Calculated properties

Q: What does DD-PBE0 on HSE06 geometries give for $\mathrm{Be_{Ga}}$–$\mathrm{Fe_{Ga}}$ in wurtzite GaN (charge -1, spin 5/2, about C1 symmetry, nucleus: Ga with 4 N at 1.93 to 1.96 Å, 3.22 Å from the atom with the most spin) (remark: the isotropic part lacks core polarization)?
A: The isotropic ⁶⁹Ga hyperfine coupling a is 7.86 MHz and the axial ⁶⁹Ga hyperfine coupling b (A∥ = a + 2b) is 0.97 MHz.

Task: estimate the DD-PBE0 on HSE06 geometries result for Ag on Ga's site in β-Ga2O3 [C2/m] (charge -1, spin 1/2, on the Ga site with 6 O at a mean 2.00 Å, about C1 symmetry, nucleus: Ga with 6 O at 1.90 to 2.09 Å, 3.08 Å from the atom with the most spin) (remark: the isotropic part lacks core polarization).
Answer: isotropic ⁶⁹Ga hyperfine coupling a -14.1 MHz and axial ⁶⁹Ga hyperfine coupling b (A∥ = a + 2b) 0.34 MHz